DFT results

## RbBrF4 in I4/mcm
r²SCAN+rVV10 results
density ρ: 3.53 g cm⁻³
decomposition energy ΔE_d (compound minus competing phases): -61 meV per atom
cohesive energy (E_coh): 2.75 eV per atom

## Ba2EuBiO6 in R-3, No. 148
r²SCAN results
density ρ: 7.47 g cm⁻³
decomposition energy ΔE_d (compound minus competing phases): -95 meV per atom
cohesive energy (E_coh): 5.03 eV per atom